Calculated properties

At the HSE06 (relaxed in HSE06) level, interstitial oxygen in amorphous indium gallium zinc oxide (In:Ga:Zn = 3:1:1) (at a site where it rests at charge 0 as a peroxide ion, with O bonded to Zn at 1.99 Å, In at 2.18 Å, and O bonded to In at 2.15 Å, In at 2.24 Å, In at 2.64 Å) (remark: a learned potential made the glass; not checked against measurements, and a related check on crystals missed; one site in one model; includes a lasting rearrangement of the glass) shows an effective correlation energy U of -1.05 eV.
At the PBEsol on r²SCAN geometries level, Si diffusion via vacancies in Ru2Al3 (I4/mmm) (on Al's site, paired with a vacancy of Al) (remark: not checked against measurements) shows a solute-vacancy binding energy (positive if they attract) of 0.14 eV.